Simulation summary

| Crystal | Case | Theory | Remark | ¹⁷O quadrupole coupling C_Q (eQV_zz/h) [MHz] | Asymmetry parameter η of the electric field gradient tensor |
|---|---|---|---|---|---|
| low-density amorphous InGaZnO4 (5.53 g/cm³) | O atom (bonded to 2 In and 1 Ga at 1.82 to 2.18 Å), defect-free, melt-quenched sample 4 | r2SCAN meta-GGA | such values missed their lab check; a learned potential made the glass | 3.99 | 0.70 |